First-principles data

Task: estimate the transition-state theory on optB88-vdW//r²SCAN+rVV10 result for the reaction Ru(dmbd)(CO)3 → C9H9O3Ru* + H* (by C-H scission; Ru(dmbd)(CO)3 = tricarbonyl(2,3-dimethylbutadiene)ruthenium) at a full inhibitor layer of (dimethylamino)trimethylsilane (bound by SiMe3(NMe2) → SiC5H14N* + ½ H2; 1.9 per nm²) on clean ruthenium (0001) surface (1.57 nm² supercell, gas pressure 10 Pa) (remark: not checked against measurements; the inhibitors move aside, over an unknown barrier; with estimated vibrations).
Answer: Arrhenius Ea of the reaction from the adsorbed state at 250 °C 1.23 eV, log k (base 10, k in s⁻¹) for the surface reaction from the adsorbed state at 250 °C -0.1, log10 of the rate constant of the reverse reaction in s⁻¹ at 250 °C 5.1 and log10 of the reactive uptake coefficient at 250 °C -13.2

Task: estimate the harmonic transition-state theory on optB88-vdW//rev-vdW-DF2 result for the reaction Pt(cyclo[CH2CH2CHCHCH2CHCHCH])(CH3)2* → Pt(CH3)2* + cyclo[CH2CH2CHCHCH2CHCHCH]* on Si-terminated PtSi(011) (axes b < a < c) (remark: the same calculation in rev-vdW-DF2 missed its lab check on barriers; a pose with a barely broken bond is lower; the surface itself rearranges; the saddle is mainly another motion than the bond's breaking).
Answer: log10 of the backward rate constant in site⁻¹ s⁻¹ at 300 °C and unit coverages -2.7

Q: What does r²SCAN+rVV10 give for zinc blende GaN co-doped with 25% Ca and 25% Si on the cation sites (fully relaxed, single Ga24Ca12Si12N48 SQS)?
A: The effective coordination number of Ga is 3.7, the mean Ga bond length is 1.950 Å, the effective coordination number of Si is 3.8, the mean Si bond length is 1.770 Å, the effective coordination number of Ca is 3.9 and the mean Ca bond length is 2.251 Å.

Q: What does rev-vdW-DF2 give for the surface reaction H2O* + Cl* ⟶ HCl* + OH* on the Ni/Si-terminated NiSi(111) slab?
A: The O-H bond length in the transition state (breaking bond) is 1.37 Å, the H···Cl distance in the TS geometry (bond making) is 1.45 Å, the ν‡ (magnitude of the imaginary frequency, fixed slab) is 148 cm-1, the net charge on the adsorbate at the saddle point (Bader partitioning) is -0.78 e and the zero-point energy correction to the forward activation energy is -0.13 eV.

Q: What does CCSD(T)//PBE0-D3(BJ) give for the gas-phase reaction Si5H12 + H2O → Si(SiH3)3(OH) + SiH4 (remark: not checked against measurements)?
A: The reaction enthalpy change, ΔH_rxn (298 K) is -44.7 kJ mol⁻¹.

Task: estimate the RPBE//rev-vdW-DF2 result for the reaction Ni(tmeda)Cl2* + Al(CH3)3* → Ni(tmeda)Cl* + Al(CH3)3Cl* on Al/Ni-terminated NiAl(110) (tmeda: tetramethylethylenediamine) (remark: close to its periodic image, so may depend on the cell's size; the path may rise further; only an estimate, as no saddle converged; further bonds break past the saddle).
Answer: barrier height from the separately adsorbed reactants 0.80 eV

Q: What does r²SCAN + SOC give for hexagonal RbAu4In6 (No. 187) (DFT-r2SCAN optimised crystal structure)?
A: The ρλ along the a axis at constant λ is 23.8 ×10⁻¹⁶ Ω m², the resistivity–mean free path product for transport along c, constant-λ approximation is 13.0 ×10⁻¹⁶ Ω m² and the product of bulk resistivity and electron mean free path ρ0λ (constant λ, conductivity averaged over directions) is 18.7 ×10⁻¹⁶ Ω m².

Task: estimate the DFT-LDA result for perovskite-type SrTiO3 in which barium replaces 3 of the strontium atoms in 4 formula units (lowest arrangement found, (001) film at +2% biaxial strain, space group Pmm2, pseudocubic axes a ≤ b) (remark: not checked against measurements; for one orientation of the dopants).
Answer: unit-cell edge length a 4.003 Å, unit-cell edge length b 4.003 Å, unit-cell dimension c 3.863 Å, V per formula unit 61.91 Å3 and average M–X–M angle between connected octahedra 172.1 degrees